* breaking of the Si–O bond in the SiO₂ model compound Si(OSiH₃)(OH)₂-OSiH₃ by ethanoic acid under aqueous conditions, associative attack at 1 molar etchant, with 3 more water molecules included explicitly: ωB97M-V/SMD//B3LYP-D4 (remark: this method missed its lab check; in ωB97M-V/SMD it lies below a neighboring minimum, so is no barrier from that side) Gibbs energy of the second transition state relative to the separated reactants (H transfer, 25 °C) 73.8 kJ/mol
* H-terminated Si(110) (apart from the reaction site), band of the Ge-H stretch of GeH bonded to Si (one mode per cell) at the reacting site after the step GeH3* → GeH* + H2(g) (at two bonded surface atoms (Si-GeH3 and Si-H)), slab model with a cell area of 1.3 nm²: PBEsol (remark: the product may have lower forms) harmonic wavenumber 1864 cm-1
* ligand-transfer intermediate in the gas-phase reaction SiF₄ + AlH(CH₃)₂ → SiHF₃ + Al(CH₃)₂F, singlet state, after bond formation but before bond cleavage: PW6B95-D3(BJ)//ωB97X-D3(BJ) (remark: not checked against measurements) enthalpy at 298 K relative to the separated reactants -28.6 kJ/mol
* single In atom on freestanding single-vacancy (SV) graphene, one C atom removed: r2SCAN+rVV10 (remark: not checked against measurements) barrier to pass through the sheet from where it lands 4.00 eV
* gas-phase reaction B(OiPr)3 → B(OH)(OiPr)2 + propene: transition-state theory on r2SCAN-D4//PBE0-D3(BJ) (remark: not checked against measurements) log10 of the high-pressure rate constant in s⁻¹ (200 °C) -12.5, log10 of the high-pressure rate constant in s⁻¹ (300 °C) -7.8, log10 of the high-pressure rate constant in s⁻¹ (400 °C) -4.6
* gaseous ReF6, name: rhenium hexafluoride: CCSD(T)//ωB97X-D3(BJ) (remark: not checked against measurements; a large triples correction) vertical ionization energy 11.22 eV, adiabatic ionization energy 11.07 eV, anion vertical detachment energy 4.96 eV
* H-covered Si(001)-2×1, reaction SiHCl3(g) + H* → SiHCl2* + HCl(g) (exchange with a surface group; the two bonds swap partners) at a surface Ge atom next to Si, 2.36 nm² cell: transition-state theory on ωB97M-V//r2SCAN+rVV10 (remark: not checked against measurements) log10 of the rate of crossing the barrier in s⁻¹ (from the gas at 1 Torr, per free site, 400 °C) -10.3, log10 of the rate of crossing the barrier in s⁻¹ (from the gas at 1 Torr, per free site, 600 °C) -7.4, log10 of the rate of crossing the barrier in s⁻¹ (from the gas at 1 Torr, per free site, 800 °C) -5.5, log10 of the rate of crossing the barrier in s⁻¹ (from the gas at 1 Torr, per free site, 1000 °C) -4.2, log10 of the rate constant of crossing the barrier in s⁻¹ (from the adsorbed state, 400 °C) -1.6, log10 of the rate constant of crossing the barrier in s⁻¹ (from the adsorbed state, 600 °C) 1.7
* non-crystalline SiO₂ with 4.1 surface OH groups per square nanometer, tetrakis(ethylmethylamido)hafnium adsorbed on a full inhibitor layer of butylphosphonic acid (bound by BuPO3H2 + OH* → PC4H10O3* + H2O; 3.4 per nm²), less one molecule per cell,, 1.45 nm² periodic slab model: rev-vdW-DF2//r2SCAN+rVV10 (remark: not checked against measurements; one patch of a glass that a learned potential made; the slab has a lower form) molecular adsorption energy (negative if bound) -1.39 eV
* Al3 Ni2 (P-3m1, #164), vacancies created by randomly removing Al atoms, 20% of Al sites, equivalent to 12.0 per 100 total lattice sites: PBEsol (remark: the lattice partly rebuilt itself on relaxing; a cell changed shape, which a film might not allow) typical distance from Ni to the nearest Ni 2.53 Å, typical distance from Ni to the nearest Al 2.38 Å, typical distance from Al to the nearest Al 2.69 Å
* amorphous Si₃N₄ surface with 4.3 NH₂ nm⁻² and 4.3 NH nm⁻², tricarbonyl(trimethylenemethane)ruthenium adsorbed on a full inhibitor layer of butylamine (bound by BuNH2 → C4H11N*; 1.7 per nm²), 1.16 nm² periodic slab model: transition-state theory on optB88-vdW//r2SCAN+rVV10 (remark: not checked against measurements; one patch of a glass that a learned potential made; the reference layer relaxed to a lower form; the slab has a lower form; with estimated vibrations) Arrhenius activation energy of molecular desorption (250 °C) 0.87 eV, log10 of the rate constant of molecular desorption in s⁻¹ (150 °C) 7.2, log10 of the rate constant of molecular desorption in s⁻¹ (250 °C) 9.2, log10 of the rate constant of molecular desorption in s⁻¹ (350 °C) 10.5
* reaction Mo(CH2CHCH2)Cp(CO)* → Mo(CH2CHCH2)(CO)* + (Cp)* on Mo(111): optB88-vdW//rev-vdW-DF2 (remark: this method puts whole depositions too far uphill) reaction energy (each species adsorbed separately) -0.51 eV
* polar orthorhombic (Pca21) HfO2 with Ti on 6.25% of the cation sites, (111) film at +2% biaxial strain, one quasi-random Hf30Ti2O64 cell: r2SCAN+rVV10 density 9.991 g/cm³, effective polar phonon frequency 278 cm-1
* Au1 Bi1 Ca1 (P6₃mc, #186), after r2SCAN structural relaxation: HSE06 + Boltzmann transport with a constant mean free path (remark: not checked against measurements; without dispersion, so weakly bound layers or chains may lie too far apart; its Fermi surface is small, so slight doping could change this greatly) transverse orbital magnetoresistance Δρ/ρ (averaged over three axes, with field times mean free path at 100 T nm) 7.6 %, transverse orbital magnetoresistance Δρ/ρ (averaged over three axes, with field times mean free path at 1000 T nm) 210 %, longitudinal orbital magnetoresistance Δρ/ρ (averaged over three axes, with field times mean free path at 100 T nm) 3.7 %, longitudinal orbital magnetoresistance Δρ/ρ (averaged over three axes, with field times mean free path at 1000 T nm) 28 %
* pristine TiN(100), reaction HfCp2Cl2 → Hf(C5H5)Cl2* + C5H5* (HfCp2Cl2 = dichlorobis(cyclopentadienyl)hafnium), 1.16 nm² periodic slab model: RPBE//r2SCAN+rVV10 (remark: r2SCAN+rVV10 missed its lab check on barriers; the path was followed in a higher electronic state) activation barrier (from the adsorbed state) 1.62 eV, transition-state energy (relative to the separated reactants) 1.84 eV
* the gas-phase dissociative ionization e⁻ + NbCl → Nb⁺ + Cl + 2 e⁻: ωB97M-V//ωB97X-D3(BJ) (remark: not checked against measurements; an atom's spin-orbit lowering may be too small) thermochemical threshold energy at 0 K 11.12 eV
* Mg-Nb co-doped wurtzite GaN with 8.33% Mg and 4.17% Nb on the cation sites, zero stress, one Ga₄₂Mg₄Nb₂N₄₈ special quasirandom structure (SQS), single-domain: r2SCAN+rVV10 (remark: not checked against measurements) elastic constant C11 334 GPa, elastic constant C12 132 GPa, elastic constant C13 102 GPa, elastic constant C33 353 GPa, elastic constant C44 89 GPa
* amorphous InGaO_x (In/Ga = 2/1), O atom (bonded to 4 In; 2.84 Å from the defect) at an O vacancy holding one H (charge -1; as H on metal; the missing O was bonded to 2 In and 1 Ga; nearest metals In at 1.8 Å, In at 2.2 Å, Ga at 2.9 Å, Ga at 3.2 Å and Ga at 3.2 Å): r2SCAN (remark: such values missed their lab check; a learned potential made the glass; it may ionize in a larger cell; metals trap two of the electrons, and in HSE06 such forms are almost never as stable as charge +1) quadrupole coupling C_Q of ¹⁷O 1.93 MHz, field-gradient asymmetry η 0.57
* the gas-phase dissociative ionization e⁻ + OsS → Os + S⁺ + 2 e⁻: B2GP-PLYP-D3(BJ)//ωB97X-D3(BJ) (remark: not checked against measurements; includes a large, rough spin-orbit shift) thermochemical threshold energy at 0 K 14.38 eV
* 3C-SiC, Nᵢ, 1 × 10²⁰ cm⁻³ neutral defects, each with 1 unpaired spin: HSE06 (partly with r2SCAN force constants) + T-matrix and Boltzmann transport (remark: the same calculation in r2SCAN missed its lab check; leaves out scattering by the defect's spin or reorientation; may not be converged in the phonon mesh; from a small supercell, whose images affect the defect strongly) reduction of the lattice thermal conductivity at 300 K 55 %, added thermal resistivity at 300 K 2.2 m K/kW
* the gas-phase reaction Mo(NtBu)2(OiPr)2 → Mo(NtBu)2H(OiPr) + Me2CO: ωB97M-V//PBE0-D3(BJ) (remark: not checked against measurements) activation enthalpy at 298 K (one step) 139.8 kJ/mol, Gibbs energy of activation at 298 K and 1 bar (one step) 139 kJ/mol, Gibbs energy of activation at 500 K and 1 bar (one step) 138 kJ/mol, Gibbs energy of activation at 700 K and 1 bar (one step) 136 kJ/mol
* SiMe3(OH) adsorbed on amorphous Al2O3 with 7.2 OH per nm², coverage 0.90 per nm², intact: ωB97M-V//r2SCAN+rVV10 (remark: not checked against measurements; one small patch, and a learned potential made the glass; the surface is metastable, as it has a lower form) adsorption energy (negative if bound) -1.30 eV
* gas-phase reaction Bi(OH) → Bi + OH: PBE0-D3(BJ) (remark: not checked against measurements) bond dissociation enthalpy at 298 K 259.5 kJ/mol, reaction entropy at 298 K and 1 bar 99 J/(mol K)
* aqueous-phase reaction between SiF₃(NHSiH₃) and H₂SO₄ giving SiF₃(OS(O)₂(OH)) and SiH₃(NH₂), 1 M undissociated species in pure water, implicit solvent only: ωB97M-V/C-PCM//B3LYP-D4 (remark: checked against only a few measurements) Gibbs energy of reaction at 25 °C 12.2 kJ/mol
* amorphous Ga₂O₃, O atom (of a hydroxyl; neighbours Ga at 1.92 Å (which has 4 O), Ga at 2.06 Å (5 O); H at 0.981 Å; 0.98 Å from the defect) at interstitial H (charge -1; as a hydroxyl; nearest metals Ga at 2.4 Å, Ga at 2.5 Å, Ga at 2.5 Å, Ga at 2.6 Å and Ga at 2.9 Å): r2SCAN (remark: such values missed their lab check; a learned potential made the glass; metals trap two of the electrons, and in HSE06 such forms are almost never as stable as charge +1) quadrupole coupling C_Q of ¹⁷O 6.29 MHz, field-gradient asymmetry η 0.75